Calculated properties

Compound	Case	Method	Remark	Increase in infrared intensity per cell (equivalent single line of the same height) [km/mol]
Q³ α-cristobalite SiO2(101) surface (4.9 SiOH nm⁻²)	gain peak (mostly the O-H stretch of OH bonded to Hf and Si) in the infrared difference spectrum (after less before, reacting groups only, field normal to the surface, 20 cm-1 line width) of the step O-Hf(OMe)3* + H2O → O-Hf(OH)(OMe)2* + MeOH (earlier: Hf(OMe)4 monomer binds at O-H and loses OMe as MeOH), 1.6 nm² cell	r²SCAN+rVV10	not checked against measurements; the product may have lower forms	7.2